Calculated properties

Crystal & System & Functional & Remark & Result \\
\hline
wurtzite-structure Al$_{0.75}$Sc$_{0.25}$N containing 2.08 at.% calcium and 2.08 at.% zirconium relative to total cations & no applied stress, one SQS realization with cell contents Al$_{34}$Sc$_{12}$ZrCaN$_{48}$ & DFT (PBEsol) & - & piezoelectrically stiffened longitudinal sound velocity along the c axis 8.80 km/s \\
clean Mo(110) vs. a-Si$_{3}$N$_{4}$, σ(NH$_{2}$) = 4.3 nm⁻², σ(NH) = 4.3 nm⁻² & initial uptake of MoCl5 after the inhibitor bis(dimethylamino)dimethylsilane (100 Pa; a layer with a one-molecule gap in each cell wherever it stays), precursor pressure of 10 Pa & transition-state theory on optB88-vdW//r²SCAN+rVV10 (no better than guessing on published processes) & r2SCAN+rVV10 missed its lab check on sticking probabilities; first steps on ideal surfaces, not a film's selectivity; one patch of a glass that a learned potential made; the slab has a lower form; this approach missed its lab check on selectivity; uptake on Mo(110) is rough; uptake on Si3N4 may be too high & log10[uptake rate on Mo(110) / uptake rate on Si$_{3}$N$_{4}$] at 250 °C 0.0; log10[uptake rate on Mo(110) / uptake rate on Si$_{3}$N$_{4}$] at 400 °C 0.0; log10[uptake rate on Mo(110) / uptake rate on Si$_{3}$N$_{4}$] at 550 °C 0.4 \\